compound; case; functional; remark; result
elementary step MoCl5* → MoCl4* + Cl* on Cl-covered Mo(110) with 5.3 preadsorbed Cl atoms per nm²; in-plane cell area 1.12 nm²; harmonic transition-state theory on rev-vdW-DF2; "this method missed its lab check on clean surfaces' barriers; the layer rearranges into a higher form than its reference, and a lower one may exist; the barrier may be too low, as DFT didn't follow the whole path"; log10 of the reaction probability per collision from the gas (300 °C, if the layer doesn't block it) 0.0
reaction CO* → C* + O* on Rh(111) precovered with 4.0 CHC per nm²; in-plane cell area 1.01 nm²; harmonic transition-state theory on optB88-vdW//rev-vdW-DF2; "the same calculation in rev-vdW-DF2 missed its lab check on clean surfaces' barriers; the barrier may be too high, as the path starts above the reactants' lowest state; the surface itself rearranges; the layer rearranges into a higher form than its reference, and a lower one may exist"; log10 of the reaction probability per collision from the gas (300 °C, if the layer doesn't block it) -16.2
reaction CuCl* → Cu* + Cl* on Al-terminated θ-CuAl2(001) precovered with 15.7 Al per nm²; in-plane cell area 1.46 nm²; harmonic transition-state theory on RPBE//rev-vdW-DF2; the surface itself rearranges; log10 of the reaction probability per collision from the gas (300 °C) 0.0
the reaction H2O* → OH* + H* on Si-terminated CoSi2(111) precovered with 5.4 SiCl per nm²; 1.12 nm² cell; harmonic transition-state theory on RPBE//rev-vdW-DF2; any barrier to entering the layer is left out; log10 of the reaction probability per collision from the gas (300 °C, if the layer doesn't block it) -6.0
SiI2(ads) → SiI(ads) + I(ads) on Si-terminated NbSi2(10-12); -; harmonic transition-state theory on r²SCAN+rVV10//rev-vdW-DF2; the same calculation in rev-vdW-DF2 missed its lab check on barriers; log10 of the reaction probability per collision from the gas (300 °C) 0.0
the reaction Ru(PhEt)(chd)* → Ru(cyclo[C(CHCH3)CHCHCHCHCH])(chd)* + H* on Ru(0001) precovered with 7.5 NH per nm²; 1.59 nm² cell, PhEt: ethylbenzene, chd: 1,3-cyclohexadiene; harmonic transition-state theory on rev-vdW-DF2; "this method missed its lab check on clean surfaces' barriers; any barrier to entering the layer is left out; may be too fast, as any rise to the separated fragments isn't counted"; log10 of the reaction probability per collision from the gas (300 °C, if the layer doesn't block it) -0.6
the reaction Ir(MeCp)(chd)* → Ir(cyclo[C(CH2)CHCHCHCH])(chd)* + H* on Ir(111) precovered with 7.4 O per nm²; 1.61 nm² cell, chd: 1,3-cyclohexadiene; harmonic transition-state theory on optB88-vdW//rev-vdW-DF2; "the same calculation in rev-vdW-DF2 missed its lab check on clean surfaces' barriers; the barrier may be too high, as the path starts above the reactants' lowest state; any barrier to entering the layer is left out; may be too fast, as any rise to the separated fragments isn't counted"; log10 of the reaction probability per collision from the gas (300 °C, if the layer doesn't block it) -4.9
splitting of surface-bound SiCl4 into adsorbed SiCl3 and one chlorine adatom on the silicon-terminated (112) face of tetragonal MoSi2 precovered with 7.3 nitrogen atoms per square nanometer; in-plane cell area 1.24 nm²; harmonic transition-state theory on r²SCAN+rVV10//rev-vdW-DF2; "the same calculation in rev-vdW-DF2 missed its lab check on clean surfaces' barriers; the layer has a lower arrangement that the search missed; the surface itself rearranges; may include a further rebuilding of the surface"; log10 of the reaction probability per collision from the gas (300 °C, if the layer doesn't block it) -7.2
reaction Ni(iPr-amd)2* → Ni(CH3CH(CH3)NC(CH3)NC(CH3)CH3)(iPr-amd)* + H* on Al/Ni-terminated NiAl(110) precovered with 21.9 Ni per nm²; 1.64 nm² cell, iPr-amd: N,N'-diisopropylacetamidinate; harmonic transition-state theory on RPBE//rev-vdW-DF2; "the barrier may be far too high, as the path may not begin at the reactant's lowest pose; the surface itself rearranges; may be too fast, as any rise to the separated fragments isn't counted"; log10 of the reaction probability per collision from the gas (300 °C) -18.4
I loss from TiI4* to form TiI3* and I* on the Si-terminated (111) facet of C54-type TiSi2 already bearing 10.3 Cl adatoms per nm²; in-plane cell area 1.36 nm²; harmonic transition-state theory on rev-vdW-DF2; "this method missed its lab check on clean surfaces' barriers; the layer has a lower arrangement that the search missed; the surface itself rearranges; counts from the reactant's rearranged layer; the top may be too high, as its layer is in a higher form than the reactant's; may include a further rebuilding of the surface; may be too fast, as any rise to the separated fragments isn't counted"; log10 of the reaction probability per collision from the gas (300 °C, if the layer doesn't block it) -13.0